Task: estimate the derived from HSE06, and from the study of doping limits (r²SCAN+rVV10, against HSE06's band edges) result for cubic Sc4C3 in I-43d, No. 220.
Answer: span between the two doping limits 1.81 eV

Task: estimate the derived from HSE06, and from the study of doping limits (r²SCAN, against HSE06's band edges) result for orthorhombic lithium orthogermanate (Li4GeO4) in Cmcm, No. 63.
Answer: span between the two doping limits 3.77 eV